Computed values

Within r²SCAN, the (310) face of sigma-Nb2Al is found to have a specific surface energy of 2.37 J/m^2.